Simulation summary

| compound | symmetry | case | theory | remark | average DOS within approximately ±0.4 eV of the Fermi level [states/eV per atom] |
|---|---|---|---|---|---|
| YB2C2 | P4/mbm | - | LDA | - | 0.167 |
| BaReO3 | Pm-3m | P substituting for O, 1 in 24 | PBEsol | doubtful | 0.540 |